Formula	Symmetry	System	Functional	Remark	E_surf [J m⁻²]
V₂Ti₂C₃N	R3̄m, No. 166	(112̄0) slab, 4.4 Å thick	DFT-HSE06	doubtful: it includes the strain energy of another functional's geometry	3.54
Co₂RhFe₃	P4/mmm, No. 123	(1 1 0) slab, 4.0 Å thick	DFT-r2SCAN	doubtful: it includes the strain energy of another functional's geometry	2.37
Cu₂Co	P6̄m2, No. 187	(112̄0) slab, 3.7 Å thick	DFT-PBEsol	-	2.20
IrO₃ (iridium trioxide)	R3̄c, No. 167	(112̄0) slab, 4.8 Å thick	DFT-r2SCAN	-	1.17
YSc2InN4	Imma	(110) surface, 11.5 Å film	mBEEF	doubtful: it includes the strain energy of another functional's geometry	0.99
YSO	Cmce, No. 64	(1 1 0) slab, 7.7 Å thick	HISS+SOC	doubtful: it includes the strain energy of another functional's geometry	1.17
AlNi₄Hf₂Mg	P3̄m1, No. 164	(112̄0) slab, 10.3 Å thick	DFT-PBEsol	-	1.97
In₃PdRu₂Sc₃	P6̄2m, No. 189	(101̄0) slab, 19.8 Å thick	DFT-r2SCAN	-	1.40